Calculated properties

rVV10 predicts that a sheet of ScGeTe3 in P21/m (1 layer) has a cleavage energy of 0.42 J m-2.